Calculated properties

Ag2Sb (Fm-3m) by LDA → elastic constant C44 7.16 GPa, Poisson's ratio (Hill average) 0.470, longitudinal speed of sound in a polycrystal 3.336 km/s, transverse speed of sound in a polycrystal 0.788 km/s, elastic Debye temperature 95.65 K
Na2AcYTe4 (P2/m) by PET-OMat-S (machine-learned potential) → volume 34.9 Å³ per atom
ZnLaYAl (F-43m) by HISS → bulk modulus 58 GPa
SrPbSO6 (P312) by PBEsol → elastic Debye temperature 373.4 K
Ba2FeLi (R3m) by HSE06 → largest spin moment on one atom 3.353 μB
Cd2Pb2P3Sb (C2) by AM05 (remark: doubtful: it includes the strain energy of another functional's geometry) → formation energy 0.12 eV per atom
Nb2W2VC5 (P3m1) by r2SCAN → density of states within about 0.2 eV of the Fermi level 0.569 states/eV per atom
LaAlSeS (Pm) by LDA (remark: doubtful: it includes the strain energy of another functional's geometry) → formation energy -1.46 eV per atom